DFT results

formula  symmetry  functional  result  measured
ZrLuO3F  No. 4  r²SCAN, quasi-harmonic to first order  αV/3 at 300 K (r2SCAN) 7.3 ppm/°C; r²SCAN mean coefficient of linear thermal expansion (CLTE) between 300 and 1000 K 8.6 ppm/°C; r2SCAN-calculated mean Grüneisen constant at 300 K 1.44; (∂P/∂T)_V at 300 K (r2SCAN) 3.91 MPa/K  -
alpha-Al2O3  R-3c  r²SCAN, quasi-harmonic to first order  αV/3 at 300 K (r2SCAN) 5.6 ppm/°C; r²SCAN mean coefficient of linear thermal expansion (CLTE) between 300 and 1000 K 7.7 ppm/°C; r2SCAN-calculated mean Grüneisen constant at 300 K 1.36; (∂P/∂T)_V at 300 K (r2SCAN) 4.18 MPa/K  linear thermal expansion coefficient 8.5 10⁻⁶/K (alpha, polycrystal), Grüneisen parameter 1.27 (α-Al2O3, 298 K)
In2CdGeAs4  No. 121  r²SCAN+rVV10, quasi-harmonic to first order  αV/3 at 300 K (r2SCAN) 5.6 ppm/°C; r²SCAN mean coefficient of linear thermal expansion (CLTE) between 300 and 1000 K 6.1 ppm/°C; r2SCAN-calculated mean Grüneisen constant at 300 K 0.70; (∂P/∂T)_V at 300 K (r2SCAN) 1.03 MPa/K  -
titanium vanadium nitride TiVN2  No. 141  r²SCAN, quasi-harmonic to first order  αV/3 at 300 K (r2SCAN) 6.3 ppm/°C; r²SCAN mean coefficient of linear thermal expansion (CLTE) between 300 and 1000 K 7.8 ppm/°C; r2SCAN-calculated mean Grüneisen constant at 300 K 1.54; (∂P/∂T)_V at 300 K (r2SCAN) 5.13 MPa/K  -
tantalum niobium beryllium boride TaNb3Be4B4  No. 187  r²SCAN, quasi-harmonic to first order  αV/3 at 300 K (r2SCAN) 5.3 ppm/°C; r²SCAN mean coefficient of linear thermal expansion (CLTE) between 300 and 1000 K 7.0 ppm/°C; r2SCAN-calculated mean Grüneisen constant at 300 K 1.40; (∂P/∂T)_V at 300 K (r2SCAN) 3.72 MPa/K; αa (300 K, r2SCAN) 4.9 ppm/°C; r2SCAN lattice thermal expansion coefficient (1/b)(db/dT) at 300 K 4.9 ppm/°C  -
Al2Ge2O7  No. 2  r²SCAN, quasi-harmonic to first order  αV/3 at 300 K (r2SCAN) 5.7 ppm/°C; r²SCAN mean coefficient of linear thermal expansion (CLTE) between 300 and 1000 K 7.5 ppm/°C; r2SCAN-calculated mean Grüneisen constant at 300 K 1.27; (∂P/∂T)_V at 300 K (r2SCAN) 3.84 MPa/K  -
CaSeO4  I41/a  r²SCAN, quasi-harmonic to first order  αV/3 at 300 K (r2SCAN) 14.2 ppm/°C; r²SCAN mean coefficient of linear thermal expansion (CLTE) between 300 and 1000 K 15.7 ppm/°C; r2SCAN-calculated mean Grüneisen constant at 300 K 1.45; (∂P/∂T)_V at 300 K (r2SCAN) 3.53 MPa/K  -
cobalt nickel boride CoNiB  No. 127  r²SCAN, quasi-harmonic to first order  αV/3 at 300 K (r2SCAN) 9.9 ppm/°C; r²SCAN mean coefficient of linear thermal expansion (CLTE) between 300 and 1000 K 11.4 ppm/°C; r2SCAN-calculated mean Grüneisen constant at 300 K 1.94; (∂P/∂T)_V at 300 K (r2SCAN) 7.80 MPa/K  -
Tc3Li6N6HF2  No. 193  r²SCAN, quasi-harmonic to first order  αV/3 at 300 K (r2SCAN) 12.6 ppm/°C; r2SCAN-calculated mean Grüneisen constant at 300 K 1.50; (∂P/∂T)_V at 300 K (r2SCAN) 4.89 MPa/K; αa (300 K, r2SCAN) 8.4 ppm/°C; r2SCAN lattice thermal expansion coefficient (1/b)(db/dT) at 300 K 8.4 ppm/°C; r²SCAN linear thermal expansion coefficient αc at 300 K 20.8 ppm/°C  -
calcium tin sulfide Ca2SnS4  No. 55  r²SCAN+rVV10, quasi-harmonic to first order  αV/3 at 300 K (r2SCAN) 12.9 ppm/°C; r²SCAN mean coefficient of linear thermal expansion (CLTE) between 300 and 1000 K 13.7 ppm/°C; r2SCAN-calculated mean Grüneisen constant at 300 K 1.43; (∂P/∂T)_V at 300 K (r2SCAN) 2.40 MPa/K  -
sodium samarium bismuth oxide Na19Sm13Bi8O40  No. 1  r²SCAN+rVV10, quasi-harmonic to first order  αV/3 at 300 K (r2SCAN) 5.7 ppm/°C; r²SCAN mean coefficient of linear thermal expansion (CLTE) between 300 and 1000 K 6.4 ppm/°C; r2SCAN-calculated mean Grüneisen constant at 300 K 0.48; (∂P/∂T)_V at 300 K (r2SCAN) 1.15 MPa/K  -
TiBe3MgB3P3O18  No. 188  r²SCAN, quasi-harmonic to first order  αV/3 at 300 K (r2SCAN) 0.5 ppm/°C; r²SCAN mean coefficient of linear thermal expansion (CLTE) between 300 and 1000 K 2.5 ppm/°C; r2SCAN-calculated mean Grüneisen constant at 300 K 0.12; (∂P/∂T)_V at 300 K (r2SCAN) 0.28 MPa/K; αa (300 K, r2SCAN) 0.8 ppm/°C; r2SCAN lattice thermal expansion coefficient (1/b)(db/dT) at 300 K 0.8 ppm/°C  -